- CsMnTe2 (P-1): DFT-LDA maximum site-projected spin moment 3.836 μB
- ferropseudobrookite (FeTi2O5), (001)-oriented surface, 20.0 Å film: GGA-PBEsol maximum site-projected spin moment 3.423 μB
- Cs2MnBr6, (111) slab, about 12 Å thick (on the ordered crystal's own axes), with Tl for the outermost Cs: r²SCAN maximum site-projected spin moment 3.236 μB
- LaCe3Ni4Bi4 (P-43m, #215): HSE maximum site-projected spin moment 0.990 μB
- MgLa3Ce3Sn (P-4m2, #115): GGA-PBEsol maximum site-projected spin moment 0.786 μB
- BaMnPtO6(11-20) surface (P312, #149), 5.1 Å film: r²SCAN maximum site-projected spin moment 1.588 μB
- Mn2GeI6 (P-31m, #162), free-standing 2D crystal, 2 layers: rVV10 (remark: not the ground state) maximum site-projected spin moment 4.518 μB
- CoTeO3(100) surface (Pnma, #62), 12.0 Å film: HISS (remark: not the ground state) maximum site-projected spin moment 2.733 μB
- LiRuBi2O6 (P21/c): r2SCAN+D3(BJ)-ATM (remark: not the ground state) maximum site-projected spin moment 1.687 μB
- RuCoCu(10-10) surface (P-3m1, #164), 4.5 Å film: HSE maximum site-projected spin moment 2.300 μB
- Fr4TeO5 (I4, #79), tantalum atom occupying a tellurium lattice site, 1 in 4: OFR2 (remark: doubtful: the cell's symmetry or starting geometry may have kept it from a lower structure) maximum site-projected spin moment 0.222 μB
- Nb2FeGa3 (P63/mmc), (10-10) surface, 8.7 Å film: GGA-PBEsol (remark: doubtful) maximum site-projected spin moment 0.000 μB, spin polarization near the Fermi level -9.77 %